First-principles data

- (001) monoclinic IrCo4 surface (C2/m), 16.1 Å film: DFT-PBE ⟨d_NN⟩ 2.475 angstrom, geometric slab thickness excluding atomic radii 14.95 angstrom, smallest interatomic separation 2.448 angstrom
- (11-20) rhombohedral GaAlSb2 surface (R3m), 4.3 Å film: DFT-PBEsol ⟨d_NN⟩ 2.609 angstrom, geometric slab thickness excluding atomic radii 2.775 angstrom, smallest interatomic separation 2.600 angstrom
- (010) orthorhombic Nb3CN2 surface (Immm), 4.4 Å film: DFT-PBE ⟨d_NN⟩ 2.148 angstrom, geometric slab thickness excluding atomic radii 2.656 angstrom, smallest interatomic separation 2.121 angstrom
- (11-20) rhombohedral FeNi surface (R-3m), 7.6 Å film: DFT-PBE ⟨d_NN⟩ 2.425 angstrom, geometric slab thickness excluding atomic radii 6.208 angstrom, smallest interatomic separation 2.407 angstrom